Calculated properties

Calculations on an yttrium-for-hafnium substitution in zircon-type HfO4Si (charge 0, spin 1/2, about C1 symmetry, nucleus: O with 1 Si at 1.66 Å and 2 Hf at 2.20 to 2.28 Å, 2.31 Å from the atom with the most spin) with HSE06 hybrid DFT (remark: the defect's images may have set the spin's place) yield a smallest-magnitude principal value of the ¹⁷O hyperfine tensor of 4.21 MHz, a ¹⁷O A-tensor eigenvalue of intermediate magnitude of 5.53 MHz, a ¹⁷O principal hyperfine coupling constant (largest in magnitude) of -160 MHz and a core spin-polarisation contribution to A_iso(¹⁷O) of 46.4 MHz.
With DFT-LDA, we obtain for a perovskite cell of 8 SrHfO3 units with co-substitution of 1 Hf by Sc and 1 O by F (lowest-energy configuration found, zero stress, space group P1, pseudocubic axes with a ≤ b ≤ c) (remark: the same calculation in r2SCAN+rVV10 missed its lab check) a soft TO mode frequency for E ∥ b of 238 cm⁻¹, a soft-mode fraction of the ionic dielectric constant along b of 0.18 and a fraction of the c-axis ionic permittivity due to the soft mode of 0.10.
With LAK on r²SCAN geometries, we obtain for an In atom (bonded to 5 O; to 6 O without the defect; 2.31 Å from the defect) at an O vacancy (charge +2; the missing O was bonded to 2 In, 1 Ga and 1 Zn; nearest metals In at 2.1 Å, Ga at 2.2 Å, In at 2.3 Å, Zn at 2.6 Å and In at 3.2 Å) in amorphous mixed oxide of indium, gallium and zinc in the atomic proportions 2:3:1 (remark: such values missed their lab check, which had only other elements; a learned potential made the glass) a QCC C_Q for In-115 of -144 MHz.
Calculations on a triangular Cu_10 island on the (111) face of Cu [Fm-3m] (6×6 cell, unreconstructed, 1 ML high in bulk stacking, all edges A steps (square microfacets)) with GGA-PBEsol yield an energy gain upon relaxation of 0.26 eV, an average nearest-neighbor distance within the island of 2.461 Å and an avg. height w.r.t. the clean terrace level of 1.96 Å.
Calculations on the etch step (*Ge)2(*GeH)SiH + HCl(g) → (*Ge)(*GeH)SiHCl + *GeH (HCl breaking the Si-Ge back bond) on Si0.5Ge0.5(100)-(2×1), with one H on each dimer atom (at the Si that starts bonded to H at 1.49, Ge at 2.38, Ge at 2.39 and Ge at 2.45 Å, whose 2.38 Å bond breaks, 1.22 nm² cell) with r²SCAN+rVV10 (remark: this method missed its lab check on barriers; a lower path may exist; one random arrangement of the alloy) yield a reaction barrier measured from the adsorbed initial state of 1.38 eV, a ΔETS vs. isolated reactants of 1.18 eV, an energy barrier for the reverse reaction of 1.22 eV and an Ea,overall (largest value of later-state energy minus earlier-state energy) of 1.38 eV.
Calculations on the loss of Cl from Al(CH3CH(CH2)CH3)3Cl* to form Al(CH3CH(CH2)CH3)3* + Cl* on the RuAl(110) facet with a mixed aluminum–ruthenium top layer with rev-vdW-DF2 (remark: this method missed its lab check; the barrier may be too low, as DFT didn't follow the whole path) yield a forward activation barrier from the adsorbed reactant of 0.45 eV.
With r²SCAN+rVV10, we obtain for (Sc, P)-codoped t-Hf0.5Zr0.5O2 (P42/nmc) with dopants on 9.38% and 9.38% of cation sites, respectively (fully relaxed, single Hf13Zr13Sc3P3O64 SQS) (remark: this method missed its lab check; the tetragonal cell is distorted, and is tetragonal only on average) a relative energy with respect to the ferroelectric Pca2_1 phase of -143.1 meV per formula unit.
Calculations on a Si dangling bond (backed by two Si and one Ge, a model of the Pb1 centre) near the interface of SiO2 on Si0.5Ge0.5(001) coherently strained to Si (1.0 Å into the Si0.5Ge0.5 from interface 1, total charge 0, reaction: Si• + H2O → Si-OH + H) with r²SCAN + harmonic transition-state theory (remark: one path at one site in one model; the released atom ends up bonded, not free; an end point may not be fully relaxed; the products have a lower arrangement; the end differs between HSE06 and r2SCAN; only H's modes are counted; no tunnelling; not checked against measurements) yield a KIE (kH/kD) of the reverse reaction at 125 °C of 2.4 and a KIE (kH/kD) of the reverse reaction at 400 °C of 1.8.
Calculations on Zn on Si's site near the interface of amorphous SiO2 on amorphous InGaZnO4 (model 2) (0.9 Å into the amorphous SiO2 from interface 2, at a site bonded to 4 O) with HISS (remark: one site in one model; shallow levels aren't counted; includes a wider rearrangement of the stack) yield an equilibrium charge state for EF = E_VBM of a-InGaZnO4 of -1 e and a stable charge state with the Fermi level at the conduction band minimum of a-InGaZnO4 of -2 e.
Calculations on the reaction SiH3CH3* → CH3* + SiH3* on Ru/Si-terminated CsCl-type RuSi(110) precovered with 7.2 Cl per nm² (in-plane cell area 0.97 nm²) with RPBE//rev-vdW-DF2 (remark: the surface itself rearranges; the layer rearranges into a higher form than its reference, and a lower one may exist; the barrier may be too high, as the path starts above the reactants' lowest state) yield an ETS − E(separately adsorbed products) of 1.13 eV.
Calculations on the reaction Y-O-H* + SiCl4 → Y-O-SiCl3* + HCl (next cycle's ligand exchange; following O-H* + YCp3 → O-Y(C5H5)2* + CpH and then O-Y(C5H5)2* + H2O → O-Y(C5H5)(OH)* + CpH and then O-Y(C5H5)(OH)* + H2O → O-Y(OH)2* + CpH; the grafted Y is bonded to three O and one OH of the surface) on OH-terminated α-cristobalite SiO2(101) with 4.9 OH nm⁻² as single silanols (in-plane supercell area of 1.63 nm²) with r²SCAN+rVV10 (remark: a surface group had already gained or lost an atom, unlike in the equation; the starting fragment isn't quite the equation's) yield a change in outward dipole moment per cell from the pre-reaction to the post-reaction surface (any gaseous product removed) of -0.24 e Å.
With r²SCAN + T-matrix, we obtain for B on P's site in zinc-blende InP [F-43m] (neutral, 2 unpaired electrons) (remark: not checked against measurements; leaves out scattering by the defect's spin or reorientation; rough, as its electronic state depends on the k-points; sensitive to a small gap between the defect's levels) a lowest resonance frequency of phonon scattering from scattering phase shifts, sharp and broad resonances alike of 1.0 THz.